Computed values

amorphous InGaZnO4 generated with a cooling rate of 270 K/ps, O atom (bonded to 3 In and 1 Zn at 2.06 to 2.30 Å) (the lower in coupling of 2 such), quenched structure 4, no defects
functional: r²SCAN with semicore states
remark: such values missed their lab check; a learned potential made the glass; the sign means little, as η is near 1
¹⁷O QCC (C_Q): 1.85 MHz